DFT results

Formula; Symmetry; Case; Method; Remark; Result
ScSi2NbO8; I-4; neutral F interstitial, 48-atom cell; r2SCAN; -; "net spin magnetic moment per cell 1 Bohr magnetons; max. atomic spin moment ms 0.502 Bohr magnetons"
WMo2S5Te; P3m1; As substituting for Te, 1 in 7; r2SCAN; doubtful: the moment doesn't fit the electron count, so bands are partly filled on this k-mesh; "net spin magnetic moment per cell 0.556 Bohr magnetons; max. atomic spin moment ms 0.037 Bohr magnetons"
tetragonal RbK2TeH; P4/mmm; bromine at the tellurium position, site fraction 1/8; PBEsol; -; "net spin magnetic moment per cell 1 Bohr magnetons; max. atomic spin moment ms 0.027 Bohr magnetons"
AlSnO3; P-31m; Cd substituting for Al, 1 in 6; PBEsol; -; "net spin magnetic moment per cell 1 Bohr magnetons; max. atomic spin moment ms 0.133 Bohr magnetons"
monoclinic Li4Sr3Si2N6; C2/m; neutral silicon-site vacancy, 45-site supercell; r2SCAN; doubtful: the moment doesn't fit the electron count, so bands are partly filled on this k-mesh; "net spin magnetic moment per cell 3.696 Bohr magnetons; max. atomic spin moment ms 0.744 Bohr magnetons"
orthorhombic barium orthothiosilicate (Ba2SiS4); Ama2; neutral barium-site vacancy (11-fold site), 28-site supercell; PBEsol+SOC; doubtful: the moment doesn't fit the electron count, so bands are partly filled on this k-mesh; "net spin magnetic moment per cell 0.999 Bohr magnetons; max. atomic spin moment ms 0.292 Bohr magnetons; largest single-atom μ_orb (magnitude) 0.004 Bohr magnetons"
chalcopyrite AgGaS2; I-42d; Zr substituting for Ga, 25% Zr; AM05; doubtful: the moment doesn't fit the electron count, so bands are partly filled on this k-mesh; "net spin magnetic moment per cell 0.789 Bohr magnetons; max. atomic spin moment ms 0.417 Bohr magnetons"
triclinic H8CdCuO4Cl4; P-1; sulfur at the oxygen position (2-fold site), site fraction 1/8; LDA; -; "net spin magnetic moment per cell 0.000 Bohr magnetons; max. atomic spin moment ms 0.000 Bohr magnetons"
triclinic Hf2MoO6; P-1; tungsten at the molybdenum position, site fraction 1/4; r2SCAN; -; "net spin magnetic moment per cell 8.002 Bohr magnetons; max. atomic spin moment ms 2.042 Bohr magnetons"
ZrV2O7; Pa-3; Ir substituting for Zr, 1 in 4; r²SCAN+D3(BJ); -; "net spin magnetic moment per cell 1 Bohr magnetons; max. atomic spin moment ms 0.483 Bohr magnetons"
cubic double perovskite strontium aluminum niobate; -; indium at the niobium position, site fraction 1/4; r2SCAN; doubtful; net spin magnetic moment per cell 1.991 Bohr magnetons
monoclinic Ba2HfS4; P21/m; arsenic at the sulfur position (site 1 of 3), site fraction 1/16; PBEsol+SOC; -; "net spin magnetic moment per cell 0.924 Bohr magnetons; max. atomic spin moment ms 0.283 Bohr magnetons; largest single-atom μ_orb (magnitude) 0.005 Bohr magnetons"